DFT results

## hexagonal C3ScW2 (P63/mmc)
PBEsol results
formation energy: -0.38 eV per atom

## trigonal Hf6SSe2 (P-3m1)
r2SCAN results
formation energy: -1.00 eV per atom

## MgAlVO4 (Imma)
r²SCAN+U results
formation energy: -3.00 eV per atom

## orthorhombic Be7MgTe8 (Cmc21)
r²SCAN+rVV10 results
formation energy: -0.50 eV per atom